| compound | symmetry | case | functional | remark | result |
|---|---|---|---|---|---|
| kagome CoSn(10-10) deposited on palmierite-type Ba3V2O8(0001), coincidence cell 2 | - | - | r2SCAN+rVV10 | - | shortest distance across 2.27 Å; interface dipole 2.61 eV |
| orthorhombic LaScO3 | Pnma | - | an optimally tuned hybrid (PBE-based) | - | tuned share of exact exchange at short range 24.4 %; spread of the Wannier function that it's tuned on 1.44 Å² |
| MoTeS on ZrSeS | - | - | HSE06 with r2SCAN's spin-orbit shift | - | calculated lower sheet's gap 1.38 eV; calculated upper sheet's gap 1.49 eV |
| tetragonal CuInSe2(101) deposited on tetragonal AgGaSe2(101) | - | - | r2SCAN+rVV10 | - | work of separation 1.07 J/m²; shortest distance across 2.42 Å; interface dipole -0.0690 eV |
| ordered Ga0.5Al0.5P | P-4m2, tetragonal | - | HSE06 with spin-orbit coupling where it matters, at 300 K | - | density-of-states mass of the electrons in HSE06 1.02 mₑ |
| hexagonal C(0001) deposited on monoclinic Nb2O5(001) | - | - | r2SCAN+rVV10 | this method failed a lab check: work of separation | work of separation 0.255 J/m² |
| cubic SrO(100) deposited on rhombohedral CaSnF6(11-20) | - | - | r2SCAN+rVV10 | - | work of separation 0.549 J/m²; shortest distance across 2.16 Å; interface dipole -0.611 eV |
| PtTeS on PtS2 | - | - | r2SCAN+rVV10 with HSE06 band edges | this method failed a lab check: barrier for holes | hole barrier from the lower sheet into the upper -0.471 eV |
| R-3m Bi2Se3(0001) on Fm-3m Na2Se(111) | - | - | r2SCAN+rVV10 | - | work of separation 0.258 J/m²; shortest distance across 2.95 Å; interface dipole 0.635 eV |
| CuZrGeAs | P4/nmm, tetragonal | (111) surface | r²SCAN | - | surface energy 1.37 J/m² |
| CoRe on amorphous Al2O3 | - | - | r2SCAN with HSE06 band edges | a learned potential made the glass; doubtful | hole barrier 3.94 eV |
| Ir(001)/ZrO2(111) (baddeleyite type) interface | - | - | r2SCAN+rVV10 with HSE06 band edges | - | electron barrier 1.86 eV |
| bcc Li(100) deposited on cubic RuGe(100) | - | - | r2SCAN+rVV10 | this method failed a lab check: work of separation | work of separation 2.23 J/m² |
| Ge/Si1−xGex (x = 0.6875) interface (substrate: Si(001)) | - | - | HSE06 + spin-orbit coupling | - | electron barrier from the first layer into the second -0.145 eV; hole barrier from the first layer into the second 0.341 eV; calculated first layer's gap 0.455 eV; calculated second layer's gap 0.651 eV |
| defect chalcopyrite ZnAl2Se4(100) on SiO2(001) (P4_12_12) | - | - | r2SCAN+rVV10 with HSE06 band edges | - | valence offset (film less substrate) 3.39 eV; conduction offset (film less substrate) -0.938 eV |
| trigonal SrZn2As2(0001) on cubic AlAs(111)B, coincidence cell 3 | - | - | r2SCAN+rVV10 with HSE06 band edges | - | valence offset (film less substrate) 0.683 eV; conduction offset (film less substrate) -0.209 eV |